Computed values

Task: estimate the PBEsol ΔSCF on r2SCAN+rVV10 geometries result for an O atom (bonded to O and Si of the surface; accepting an H bond from O) of adsorbed atomic O on TMS-functionalized α-cristobalite SiO2(101) with 2.4 O-TMS and 2.4 OH per nm² (adsorption density 0.61 nm⁻²) (remark: not checked against measurements; one of several forms of this termination; at best metastable, as a reacted form is lower; a bond of the surface opens; less sure, as electrons probably drifted into a level that the hole pulls down).
Answer: oxygen 1s core-electron binding energy shift (ΔCEBE) from O bonded to 2 H in gaseous H2O -1.60 eV